compound & symmetry & method & result \\
\hline
BaThAs2 & P6_3/mmc & an optimally tuned hybrid (PBE-based) & tuned SR EXX fraction 24.8 %; quadratic spread of the Wannier function used to tune the functional 4.35 Å² \\
Zr2NiSi4Te2 & I4/mmm & DFT (r2SCAN) & total magnetic moment per atom 0.00 μB per atom \\
Tb7MnBr12 & R-3 & r2SCAN+rVV10 & compression modulus 22 GPa \\
Ca3YbS4 & Pmmm & hybrid DFT (HSE06) & calculated minimum direct energy gap 1.38 eV; calculated E_gap with SO coupling 0.81 eV \\